Relaxed structures from a DFT study of an O vacancy near the interface of Hf0.5Zr0.5O2/SiO2 on Si(001)

They can include metastable forms and reference structures, such as a clean host or a free molecule. Learned potentials proposed many of the starting structures, and made any amorphous part.

A periodic cell (H4Hf17O129Si122Zr16, charge +1, net moment 1 μB), relaxed in HSE06:
288
Lattice="10.8885 0 0 0 10.8885 0 1.0861 -0.355 38.0228" pbc="T T T"
O 2.842 2.726 0.144
O 8.306 8.116 0.205
Si 4.022 3.844 0.297
Si 9.454 9.263 0.28
Si 1.589 1.723 0.423
Si 1.997 7.052 0.392
Si 4.087 9.392 0.43
Si 7.196 6.971 0.505
Si 7.499 1.797 0.592
Si 9.161 3.572 0.625
Si 2.813 0.052 1.628
Si 0.229 8.143 1.555
Si 8.47 0.014 1.724
Si 5.657 2.776 1.665
Si 3.017 5.458 1.725
Si 5.618 8.192 1.743
Si 8.294 5.385 1.809
Si 0.089 2.758 1.851
Si 4.251 1.381 2.986
Si 9.766 6.796 3.005
Si 1.509 9.535 3.006
Si 7.013 9.572 3.049
Si 1.54 4.159 3.069
Si 4.326 6.805 3.131
Si 9.767 1.296 3.196
Si 6.904 4.107 3.162
Si 5.607 0.028 4.384
Si 2.904 2.743 4.377
Si 8.327 2.71 4.436
Si 0.193 5.489 4.441
Si 2.892 8.192 4.384
Si 8.381 8.168 4.369
Si 5.623 5.47 4.537
Si 0.234 10.839 4.497
Si 1.58 1.379 5.787
Si 6.953 1.37 5.777
Si 4.222 4.088 5.799
Si 9.705 4.097 5.772
Si 7.032 6.843 5.803
Si 1.542 6.852 5.778
Si 4.258 9.549 5.761
Si 9.706 9.504 5.793
Si 8.332 0.005 7.105
Si 5.604 2.736 7.132
Si 11.072 2.734 7.125
Si 2.88 5.479 7.127
Si 5.632 8.198 7.131
Si 2.922 0.025 7.155
Si 8.364 5.457 7.159
Si 11.064 8.166 7.157
Si 4.276 1.392 8.521
Si 9.683 1.37 8.466
Si 1.527 4.125 8.481
Si 6.964 4.092 8.488
Si 4.259 6.821 8.481
Si 9.71 6.819 8.532
Si 1.535 9.541 8.491
Si 6.992 9.561 8.493
Si 11.019 -0.008 9.821
Si 8.311 2.715 9.838
Si 2.908 2.795 9.833
Si 5.608 5.456 9.845
Si 2.913 8.191 9.844
Si 5.657 0.037 9.857
Si 11.064 5.452 9.873
Si 8.333 8.197 9.865
Si 1.508 1.397 11.077
Si 9.648 4.092 11.178
Si 1.544 6.835 11.204
Si 6.944 6.837 11.194
Si 4.308 9.555 11.181
Si 6.989 1.371 11.274
Si 4.271 4.122 11.257
Si 9.667 9.558 11.26
Si 2.92 0.099 12.391
Si 10.999 2.666 12.445
Si 8.302 5.484 12.53
Si 5.632 2.743 12.63
Si 2.919 5.532 12.591
Si 5.635 8.201 12.602
Si 11.067 8.187 12.564
Si 8.289 -0.018 12.693
Si 1.479 4.062 13.701
Si 1.616 9.624 13.739
Si 4.239 1.33 13.909
Si 9.679 6.827 13.903
Si 9.711 1.351 13.965
Si 6.971 4.156 13.971
Si 4.207 6.95 14.02
Si 6.953 9.492 14.127
Si 2.578 2.528 15.037
Si 10.878 5.202 15.056
Si 0.509 0.203 15.157
Si 8.643 3.03 15.199
Si 3.243 8.805 15.202
Si 5.057 10.42 15.212
Si 5.811 5.788 15.253
Si 8.181 7.855 15.425
O 1.524 1.407 15.58
O 9.78 4.12 15.689
O 7.005 6.777 15.775
H 0.766 5.837 16.144
O 2.991 3.317 16.4
H 5.336 -0.045 16.614
O 7.997 2.369 16.555
O 5.046 5.352 16.63
O 11.185 10.292 16.58
O 2.482 8.701 16.689
O 8.882 8.131 16.903
Si 1.275 9.402 17.531
Si 2.498 3.39 17.929
O 0.971 3.976 18.044
O 9.983 5.973 18.012
Si 7.756 2.838 18.073
Si 5.157 4.757 18.102
Si 9.758 7.573 18.147
O 6.401 3.721 18.151
O 11.206 8.281 18.203
O 2.613 1.934 18.6
O 9.132 3.565 18.574
O 3.691 4.272 18.607
Si 10.443 4.546 18.625
O 1.94 10.282 18.724
O 7.404 1.587 19.01
O 5.596 5.848 19.241
Si 2.05 0.777 19.554
O 8.976 7.866 19.575
O 11.447 1.279 19.972
O 6.632 10.164 20.027
O 10.721 4.778 20.203
Si 7.498 0.635 20.293
O 9.091 0.333 20.489
Si 6.214 5.359 20.657
O 2.935 0.615 20.898
Si 10.364 1.071 21.117
Si 9.153 7.995 21.174
Hf 5.985 8.866 21.329
O 5.315 4.219 21.423
O 6.349 6.726 21.504
O 7.061 1.297 21.694
O 3.303 5.792 21.732
O 10.354 8.847 21.689
O 10.073 2.489 21.95
O 9.163 6.486 21.882
Zr 10.048 4.546 21.964
O 4.166 8.277 21.974
O 7.85 8.592 22.042
O 2.917 3.166 22.241
Si 3.939 4.397 22.244
O 1.585 7.702 22.231
O 10.945 0.273 22.405
Si 3.053 7.209 22.455
O 5.411 10.317 22.634
Hf 3.198 1.038 22.806
O 11.506 4.917 23.166
Zr 0.699 9.222 23.194
O 2.592 9.99 23.337
Zr 7.629 6.689 23.377
Hf 6.621 0.872 23.588
O 4.934 1.952 23.646
O 1.627 1.82 23.752
O 3.927 4.62 23.897
O 8.993 4.871 23.911
O 6.579 5.043 23.857
Hf 10.484 1.532 24.043
O 8.468 1.971 24.055
O 3.39 7.22 24.119
O 5.927 7.627 24.103
Zr 4.465 9.224 24.196
Hf 1.962 3.802 24.279
O 8.796 7.417 24.846
O 11.514 7.799 24.755
O 10.697 10.614 24.824
Zr 10.49 5.997 24.901
O 6.291 10.166 24.944
O 3.766 0.322 25.134
Zr 7.578 3.615 25.077
Hf 5.111 5.931 25.051
O 11.063 3.124 25.295
O 6.642 1.694 25.584
O 1.463 5.463 25.561
Zr 4.618 2.183 25.807
O 5.658 4.024 25.949
O 2.78 3 25.965
Hf 2.222 7.32 26.094
O 3.759 8.779 26.106
O 6.768 6.264 26.379
O 3.839 6.044 26.574
O 8.675 9.739 26.597
O 9.823 5.973 26.721
Zr 6.872 10.618 26.831
O 1.51 0.787 26.922
Hf 8.346 7.582 26.884
Hf 10.581 10.438 26.879
O 8.051 3.747 26.963
O 1.318 9.119 26.952
Zr 3.061 10.469 27
O 9.988 1.48 27.093
Hf 0.972 2.722 27.25
O 4.781 0.854 27.405
O 6.582 8.781 27.637
Zr 6.55 4.913 27.956
O 1.989 6.893 28.132
O 10.005 7.903 28.134
O 7.332 1.126 28.238
O 10.432 3.917 28.286
O 2.3 3.755 28.396
Hf 8.923 2.49 28.473
O 4.975 3.625 28.465
Zr 3.409 5.464 28.579
O 8.052 6.18 28.624
Hf 9.98 5.846 28.891
O 5.262 6.376 28.924
O 10.654 10.328 28.944
O 2.805 9.72 28.973
Zr 0.867 8.501 29.079
Zr 5.661 1.87 29.281
O 0.95 1.861 29.421
O 7.349 3.458 29.474
Hf 5.819 8.314 29.481
O 5.464 10.456 29.709
O 3.785 1.498 29.951
O 11.133 6.912 30.206
O 9.301 1.869 30.349
Hf 2.391 2.946 30.296
O 2.96 5.066 30.45
O 7.422 8.197 30.469
Hf 3.675 10.363 30.608
Zr 10.925 0.478 30.681
O 9.584 4.672 30.826
O 4.462 8.471 30.974
O 0.908 9.349 30.981
O 5.875 2.514 31.324
Zr 7.954 3.245 31.506
O 2.005 0.852 31.668
O 1.084 3.683 31.725
Si 7.758 8.399 32.036
Si 10.615 4.498 32.053
O 3.526 3.354 32.154
O 7.108 4.938 32.167
O 2.441 7.202 32.342
O 9.216 7.832 32.279
Hf 11.204 7.857 32.26
O 9.916 0.12 32.378
O 7.518 9.946 32.4
Si 4.861 2.589 32.604
Zr 2.555 5.173 32.572
O 7.833 1.697 32.701
O 11.271 5.806 32.714
O 3.244 9.832 32.762
O 4.304 1.095 32.947
O 6.548 7.594 32.854
Si 8.442 0.245 33.025
O 4.774 5.955 33.045
Si 2.787 0.469 33.07
Hf 4.098 7.949 33.056
O 9.796 3.592 33.153
Si 6.42 5.945 33.196
O 5.454 3.305 33.936
O 11.206 8.725 34.029
O 1.955 0.778 34.378
O 2.475 5.229 34.512
O 8.277 0.071 34.639
O 7.224 5.833 34.6
Si 10.011 3.433 34.823
O 3.447 7.633 34.9
O 11.535 2.874 35.15
O 8.812 2.502 35.323
O 9.287 7.456 35.331
O 3.505 2.523 35.401
O 9.66 4.905 35.369
Si 1.977 1.939 35.527
Si 5.128 2.789 35.471
Si 2.474 6.481 35.544
Si 10.771 8.146 35.466
O 6.22 1.571 35.599
Si 8.515 6.055 35.576
Si 7.83 1.247 35.657
O 11.854 6.999 35.807
O 5.442 3.792 36.711
O 10.814 9.222 36.703
O 1.883 1.249 36.983
O 2.887 5.91 36.999
O 7.885 5.994 37.064
O 8.169 0.805 37.155
H 5.815 9.61 37.239
H 10.711 3.623 37.304
O 4.084 7.91 37.98

A periodic cell (H4Hf17O129Si122Zr16), relaxed in HSE06:
288
Lattice="10.8885 0 0 0 10.8885 0 1.0861 -0.355 38.0228" pbc="T T T"
O 2.858 2.722 0.165
O 8.322 8.113 0.222
Si 4.035 3.845 0.298
Si 9.467 9.264 0.272
Si 1.599 1.723 0.428
Si 2.011 7.054 0.383
Si 4.108 9.392 0.44
Si 7.207 6.971 0.508
Si 7.511 1.798 0.587
Si 9.178 3.573 0.631
Si 2.83 0.053 1.635
Si 0.246 8.146 1.553
Si 8.487 0.015 1.722
Si 5.674 2.78 1.67
Si 3.03 5.461 1.724
Si 8.309 5.385 1.814
Si 5.637 8.193 1.755
Si 0.105 2.758 1.862
Si 4.272 1.38 2.993
Si 9.788 6.796 3.008
Si 1.529 9.531 3.011
Si 1.562 4.158 3.075
Si 4.343 6.801 3.136
Si 7.037 9.572 3.056
Si 9.785 1.292 3.201
Si 6.925 4.105 3.171
Si 5.632 0.028 4.393
Si 2.928 2.743 4.386
Si 8.351 2.706 4.445
Si 0.216 5.49 4.447
Si 2.914 8.189 4.393
Si 8.406 8.168 4.378
Si 5.644 5.468 4.546
Si 0.257 10.837 4.504
Si 1.606 1.376 5.796
Si 6.982 1.365 5.789
Si 4.249 4.085 5.813
Si 9.733 4.093 5.78
Si 1.568 6.847 5.789
Si 7.059 6.84 5.813
Si 4.286 9.545 5.77
Si 9.734 9.5 5.805
Si 8.361 0.001 7.122
Si 0.213 2.732 7.139
Si 5.636 2.732 7.145
Si 2.908 5.477 7.144
Si 5.662 8.195 7.145
Si 2.952 0.022 7.165
Si 8.393 5.452 7.168
Si 0.205 8.162 7.17
Si 4.313 1.384 8.531
Si 9.714 1.367 8.483
Si 1.559 4.121 8.499
Si 6.997 4.088 8.502
Si 4.293 6.816 8.5
Si 9.743 6.811 8.544
Si 1.569 9.534 8.503
Si 7.025 9.553 8.512
Si 11.056 -0.016 9.832
Si 2.954 2.792 9.842
Si 5.692 0.031 9.878
Si 8.344 2.715 9.858
Si 11.096 5.449 9.894
Si 5.646 5.451 9.866
Si 2.95 8.19 9.864
Si 8.365 8.181 9.883
Si 1.56 1.386 11.075
Si 9.678 4.093 11.203
Si 1.585 6.83 11.224
Si 6.984 6.822 11.227
Si 4.351 9.544 11.21
Si 7.022 1.37 11.295
Si 4.314 4.114 11.28
Si 9.704 9.544 11.268
Si 2.967 0.102 12.41
Si 11.058 2.662 12.432
Si 2.966 5.527 12.613
Si 8.33 5.47 12.583
Si 5.675 8.184 12.639
Si 11.108 8.183 12.581
Si 8.327 -0.031 12.694
Si 5.673 2.742 12.669
Si 1.524 4.051 13.706
Si 1.666 9.62 13.748
Si 4.271 1.331 13.946
Si 9.781 1.333 13.926
Si 9.726 6.827 13.932
Si 7.002 4.138 14.045
Si 4.254 6.925 14.068
Si 6.998 9.491 14.149
Si 2.613 2.542 15.082
Si 10.926 5.186 15.063
Si 0.557 0.201 15.161
Si 8.717 2.973 15.187
Si 3.278 8.789 15.22
Si 5.093 10.411 15.234
Si 5.847 5.782 15.355
Si 8.238 7.868 15.458
O 1.559 1.409 15.604
O 9.837 4.086 15.668
O 7.064 6.787 15.765
H 0.827 5.802 16.151
O 3.008 3.369 16.424
O 8.166 2.193 16.514
H 5.375 -0.058 16.636
O 11.203 10.27 16.563
O 2.496 8.683 16.69
O 5.135 5.452 16.78
O 8.91 8.14 16.94
Si 1.289 9.39 17.534
O 6.434 3.534 17.878
Si 7.828 2.729 18.001
Si 2.57 3.431 17.98
O 10.016 5.957 17.969
O 1.045 4.031 18.125
Si 5.324 4.674 18.182
Si 9.783 7.548 18.183
O 11.227 8.274 18.216
O 9.179 3.518 18.482
O 2.635 1.946 18.589
Si 10.455 4.537 18.628
O 3.816 4.245 18.653
O 1.962 10.295 18.694
O 7.45 1.528 18.988
O 5.996 5.54 19.362
Si 2.049 0.79 19.533
O 9.014 7.789 19.617
O 11.433 1.274 19.923
O 6.636 10.099 19.987
O 10.598 4.792 20.211
Si 7.51 0.56 20.266
O 9.104 0.254 20.447
O 2.923 0.621 20.875
Si 6.582 5.16 20.878
Si 10.351 1.041 21.071
Si 9.202 8.023 21.215
Hf 6.004 8.801 21.316
O 5.374 4.18 21.52
O 6.37 6.706 21.518
O 10.406 8.939 21.59
O 7.072 1.23 21.661
O 3.299 5.772 21.732
O 9.982 2.443 21.879
Zr 9.742 4.5 21.885
O 9.309 6.598 22.049
O 4.158 8.265 21.969
O 7.877 8.618 22.038
O 2.911 3.18 22.213
Si 3.972 4.389 22.246
O 1.575 7.692 22.21
O 10.973 0.296 22.371
Si 3.042 7.192 22.435
O 5.438 10.27 22.615
Hf 3.15 1.069 22.782
O 11.288 4.8 23.144
Zr 0.702 9.24 23.149
Zr 7.572 6.639 23.332
O 2.583 10.001 23.299
Hf 6.594 0.863 23.558
O 4.901 1.932 23.608
O 1.583 1.851 23.71
O 3.878 4.61 23.909
O 8.869 4.876 23.945
O 6.483 5.03 23.917
Hf 10.438 1.563 23.98
O 8.418 1.991 24.037
O 3.353 7.217 24.107
O 5.885 7.619 24.104
Hf 1.878 3.846 24.197
Zr 4.448 9.212 24.157
O 11.463 7.848 24.713
O 10.652 -0.229 24.796
Zr 10.422 6.038 24.787
O 8.721 7.437 24.823
O 6.238 10.179 24.942
O 3.704 0.341 25.121
Zr 7.513 3.622 25.088
Hf 5.05 5.945 25.062
O 11.016 3.092 25.287
O 1.395 5.498 25.462
O 6.583 1.705 25.561
Zr 4.545 2.205 25.757
O 2.709 3.023 25.918
O 5.592 4.03 26.014
Hf 2.152 7.333 26.061
O 3.703 8.784 26.074
O 6.699 6.29 26.404
O 3.754 6.055 26.575
O 8.633 9.762 26.573
O 9.797 6.003 26.655
Zr 6.839 -0.241 26.81
Hf 8.307 7.587 26.834
Hf 10.541 10.456 26.841
O 1.472 0.796 26.927
O 1.275 9.135 26.93
O 8 3.763 26.978
Zr 3.031 10.483 26.965
O 9.947 1.487 27.109
Hf 0.935 2.734 27.195
O 4.716 0.909 27.392
O 6.537 8.818 27.628
Zr 6.504 4.933 27.968
O 1.887 6.879 28.101
O 9.968 7.923 28.097
O 7.28 1.155 28.23
O 10.401 3.931 28.261
O 2.259 3.765 28.376
Hf 8.887 2.515 28.462
O 4.916 3.681 28.547
Zr 3.357 5.483 28.562
O 8.037 6.179 28.609
Hf 9.967 5.873 28.822
O 5.206 6.416 28.919
O 2.777 9.707 28.948
O 10.619 10.339 28.93
Zr 11.713 8.522 29.049
Zr 5.611 1.893 29.269
O 0.914 1.876 29.442
O 7.308 3.469 29.483
Hf 5.783 8.345 29.462
O 5.408 10.473 29.699
O 3.741 1.506 29.962
O 11.071 6.945 30.194
O 9.257 1.871 30.344
Hf 2.36 2.967 30.274
O 2.881 5.102 30.441
O 7.386 8.221 30.461
Hf 3.613 10.366 30.59
Zr 10.891 0.491 30.66
O 9.562 4.657 30.825
O 4.432 8.488 30.977
O 0.904 9.364 30.964
O 5.857 2.502 31.332
Zr 7.929 3.251 31.49
O 1.976 0.855 31.68
O 1.069 3.683 31.739
Si 10.595 4.5 32.045
Si 7.728 8.423 32.023
O 3.521 3.388 32.132
O 7.092 4.947 32.175
Hf 11.176 7.867 32.224
O 2.416 7.217 32.34
O 9.188 7.865 32.277
O 9.895 0.122 32.375
O 7.486 9.969 32.4
Si 4.838 2.604 32.6
Zr 2.527 5.187 32.553
O 7.825 1.72 32.722
O 11.247 5.818 32.695
O 3.231 9.848 32.774
O 6.53 7.61 32.853
Si 8.424 0.26 33.02
O 4.268 1.129 32.982
O 4.759 5.97 33.046
Hf 4.077 7.964 33.038
Si 2.762 0.481 33.074
O 9.795 3.602 33.169
Si 6.404 5.962 33.192
O 5.433 3.32 33.939
O 11.198 8.716 34.018
O 1.938 0.787 34.393
O 2.454 5.238 34.507
O 8.268 0.079 34.641
O 7.21 5.853 34.604
Si 10.006 3.443 34.826
O 3.435 7.647 34.899
O 11.527 2.885 35.177
O 8.814 2.51 35.345
O 9.28 7.464 35.343
O 3.496 2.535 35.427
O 9.648 4.911 35.386
Si 1.969 1.947 35.536
Si 5.119 2.798 35.467
Si 2.467 6.49 35.531
Si 10.769 8.147 35.455
O 6.216 1.584 35.606
Si 8.503 6.064 35.574
Si 7.826 1.256 35.654
O 11.849 7.006 35.825
O 5.441 3.797 36.716
O 10.811 9.226 36.699
O 1.884 1.255 36.998
O 2.894 5.921 36.992
O 7.88 6.005 37.071
O 8.162 0.809 37.158
H 10.738 3.636 37.319
H 5.841 9.611 37.253
O 4.107 7.91 37.99

A periodic cell (H4Hf17O130Si122Zr16), relaxed in r2SCAN:
289
Lattice="10.8885 0 0 0 10.8885 0 1.0861 -0.355 38.0228" pbc="T T T"
O 2.841 2.719 0.12
O 8.307 8.097 0.191
Si 4.019 3.848 0.257
Si 9.448 9.256 0.261
Si 1.583 1.719 0.406
Si 1.993 7.036 0.374
Si 4.095 9.371 0.396
Si 7.192 6.953 0.489
Si 7.503 1.789 0.56
Si 9.177 3.569 0.589
Si 0.235 8.14 1.534
Si 2.824 0.04 1.594
Si 5.665 2.779 1.631
Si 8.478 0.012 1.706
Si 3.027 5.452 1.708
Si 5.626 8.186 1.726
Si 0.097 2.758 1.839
Si 8.307 5.373 1.786
Si 4.267 1.371 2.954
Si 9.781 6.786 2.985
Si 1.527 9.524 2.983
Si 7.027 9.564 3.031
Si 1.558 4.149 3.055
Si 6.921 4.095 3.142
Si 4.34 6.795 3.114
Si 9.781 1.288 3.18
Si 5.626 0.023 4.365
Si 2.927 2.731 4.358
Si 8.345 2.7 4.424
Si 0.214 5.484 4.425
Si 2.91 8.183 4.369
Si 8.401 8.161 4.353
Si 5.645 5.462 4.518
Si 0.258 10.832 4.477
Si 4.284 9.538 5.745
Si 1.607 1.367 5.772
Si 6.979 1.357 5.765
Si 4.25 4.075 5.783
Si 9.731 4.086 5.757
Si 1.568 6.841 5.766
Si 7.058 6.831 5.788
Si 9.735 9.494 5.776
Si 2.952 0.014 7.142
Si 8.363 -0.007 7.094
Si 0.215 2.725 7.113
Si 5.637 2.726 7.12
Si 8.394 5.446 7.146
Si 2.912 5.469 7.115
Si 0.206 8.157 7.145
Si 5.662 8.188 7.119
Si 4.316 1.375 8.506
Si 9.717 1.359 8.457
Si 1.564 4.114 8.471
Si 6.999 4.08 8.479
Si 4.296 6.806 8.474
Si 9.746 6.806 8.519
Si 1.571 9.526 8.482
Si 7.031 9.543 8.484
Si 5.7 0.021 9.848
Si 11.059 -0.021 9.81
Si 8.349 2.707 9.832
Si 2.959 2.785 9.815
Si 5.652 5.445 9.845
Si 2.954 8.178 9.839
Si 11.103 5.443 9.864
Si 8.37 8.176 9.86
Si 1.565 1.383 11.051
Si 9.686 4.088 11.172
Si 1.59 6.818 11.201
Si 6.995 6.814 11.208
Si 4.364 9.53 11.179
Si 9.708 9.537 11.248
Si 7.029 1.357 11.268
Si 4.322 4.103 11.255
Si 2.982 0.093 12.37
Si 11.062 2.662 12.407
Si 5.684 2.729 12.641
Si 2.971 5.512 12.589
Si 8.35 5.464 12.561
Si 5.687 8.176 12.621
Si 11.115 8.176 12.557
Si 8.332 -0.037 12.678
Si 1.529 4.042 13.69
Si 1.683 9.614 13.705
Si 4.283 1.314 13.914
Si 9.786 1.336 13.901
Si 9.741 6.823 13.92
Si 7.027 4.117 14.012
Si 4.264 6.904 14.04
Si 7.008 9.485 14.141
Si 2.624 2.52 15.046
Si 0.564 0.192 15.112
Si 10.947 5.19 15.057
Si 8.74 2.972 15.184
Si 3.288 8.772 15.181
Si 5.098 10.402 15.222
Si 5.869 5.751 15.305
Si 8.247 7.854 15.45
O 1.573 1.388 15.599
O 9.854 4.093 15.664
O 7.067 6.769 15.744
H 0.848 5.822 16.138
O 3.065 3.365 16.364
O 8.198 2.202 16.518
O 11.165 10.217 16.481
H 5.362 -0.061 16.627
O 2.486 8.648 16.639
O 5.176 5.364 16.725
O 8.901 8.104 16.945
Si 1.264 9.357 17.459
Si 2.608 3.418 17.916
Si 7.917 2.712 18.03
O 6.498 3.496 17.963
O 1.097 4.036 18.047
O 10.033 5.931 17.993
Si 5.356 4.626 18.143
Si 9.794 7.52 18.178
O 11.239 8.241 18.177
O 2.646 1.92 18.491
O 9.269 3.499 18.488
O 3.852 4.205 18.623
Si 10.534 4.523 18.641
O 1.91 10.296 18.597
O 7.625 1.483 19.002
O 5.982 5.574 19.298
Si 2.024 0.783 19.43
O 9.061 7.791 19.626
O 11.427 1.331 19.862
O 6.761 10.11 19.973
O 10.781 4.748 20.216
Si 7.578 0.592 20.338
O 9.157 0.297 20.685
O 2.91 0.553 20.751
Si 6.43 5.221 20.823
Si 10.48 1.076 21.132
O 7.889 4.589 21.088
Si 9.258 8.048 21.219
Hf 6.048 8.794 21.235
O 5.334 4.204 21.468
O 6.401 6.7 21.501
O 10.41 9.046 21.599
O 6.998 1.307 21.65
O 3.304 5.744 21.823
Zr 9.785 4.529 21.86
O 4.166 8.27 21.945
O 10.113 2.433 22.015
O 7.907 8.601 22.016
O 9.416 6.653 22.084
O 1.583 7.695 22.227
O 11.373 0.375 22.326
O 3.009 3.09 22.287
Si 3.997 4.357 22.328
Si 3.058 7.201 22.463
O 5.635 10.179 22.543
Hf 2.741 1.001 22.671
O 11.35 4.848 23.218
Zr 0.674 9.204 23.203
Zr 7.639 6.749 23.357
O 2.547 9.98 23.45
Hf 6.518 0.952 23.565
O 5.829 2.788 23.829
O 1.519 1.962 23.895
O 8.873 4.881 23.935
O 6.478 5.214 23.868
O 3.883 4.605 23.993
O 4.262 0.897 24.083
Hf 10.411 1.634 24.077
O 8.402 1.907 24.073
O 3.38 7.266 24.136
O 5.916 7.709 24.109
Zr 4.518 9.294 24.056
Hf 1.884 3.92 24.315
O 10.605 10.655 24.747
O 11.461 7.838 24.769
Zr 7.415 3.617 24.915
Zr 10.418 5.988 24.878
O 8.764 7.462 24.879
O 6.184 10.184 24.962
Hf 5.071 6.058 25.064
O 10.94 3.207 25.38
Zr 4.631 2.379 25.616
O 1.435 5.544 25.586
O 6.605 1.619 25.787
O 2.716 3.019 26.002
O 5.567 4.16 26.038
O 3.624 9.105 26.026
Hf 2.168 7.429 26.09
O 6.687 6.349 26.408
O 3.803 6.245 26.615
O 8.605 9.75 26.588
O 9.766 5.973 26.734
Zr 6.772 -0.235 26.814
O 1.484 0.784 26.847
Hf 10.496 10.434 26.814
O 7.926 3.726 26.93
Hf 8.267 7.605 26.884
O 1.212 9.123 27.021
O 9.927 1.465 27.057
O 4.582 0.893 27.2
Hf 0.912 2.73 27.237
Zr 2.968 10.493 27.318
O 6.528 8.75 27.648
Zr 6.482 4.912 27.919
O 1.888 6.934 28.144
O 9.871 7.896 28.189
O 7.224 1.084 28.335
O 10.336 3.883 28.3
Hf 8.796 2.491 28.372
O 2.173 3.823 28.407
O 4.841 3.664 28.49
Zr 3.321 5.517 28.569
O 7.964 6.163 28.649
Hf 9.883 5.809 28.878
O 10.545 10.353 28.907
O 5.176 6.391 28.972
Zr 11.585 8.479 29.11
O 2.609 9.699 29.148
Zr 5.547 1.92 29.212
O 0.921 1.834 29.38
O 7.245 3.463 29.452
Hf 5.788 8.284 29.465
O 5.296 10.399 29.549
O 3.679 1.46 29.904
O 11.03 6.849 30.239
O 9.223 1.889 30.305
Hf 2.324 2.954 30.255
O 2.908 5.085 30.468
O 7.389 8.196 30.481
Zr 10.816 0.49 30.646
Hf 3.65 10.355 30.683
O 9.484 4.657 30.836
O 4.456 8.49 31.03
O 11.567 9.325 31.018
O 5.777 2.473 31.278
Zr 7.873 3.218 31.452
O 1.918 0.804 31.668
O 0.998 3.651 31.683
Si 10.532 4.464 32.039
Si 7.672 8.382 32.057
O 3.437 3.308 32.15
O 7.023 4.914 32.156
O 2.36 7.184 32.337
Hf 11.096 7.811 32.264
O 9.827 0.154 32.387
O 9.112 7.79 32.363
O 7.425 9.935 32.412
Si 4.782 2.542 32.569
Zr 2.474 5.144 32.556
O 7.709 1.691 32.708
O 11.191 5.754 32.742
O 3.138 9.786 32.809
O 4.223 1.033 32.892
O 6.454 7.574 32.867
Si 8.35 0.248 33.017
Si 2.681 0.43 33.071
O 9.732 3.541 33.146
O 4.693 5.912 33.063
Hf 4.023 7.913 33.057
Si 6.343 5.918 33.189
O 5.395 3.25 33.903
O 11.169 8.702 34.032
O 1.884 0.762 34.395
O 2.402 5.185 34.524
O 8.209 0.059 34.639
O 7.163 5.807 34.596
Si 9.947 3.416 34.804
O 3.376 7.603 34.918
O 11.473 2.862 35.152
O 8.745 2.502 35.345
O 9.229 7.451 35.342
O 3.45 2.516 35.394
Si 5.075 2.776 35.446
O 9.615 4.896 35.352
Si 1.919 1.938 35.523
Si 2.407 6.442 35.544
Si 10.725 8.125 35.462
O 6.158 1.554 35.624
Si 8.463 6.039 35.557
Si 7.772 1.233 35.655
O 11.787 6.963 35.839
O 5.404 3.808 36.669
O 10.786 9.224 36.687
O 1.842 1.252 36.988
O 2.845 5.872 37.003
O 8.134 0.769 37.149
O 7.85 5.971 37.062
H 5.827 9.583 37.204
H 10.746 3.642 37.283
O 4.097 7.879 37.948
